When CuFeW2O8 in C2/c is calculated with r2SCAN, the magnetic moment per atom is 0.42 μ_B/atom.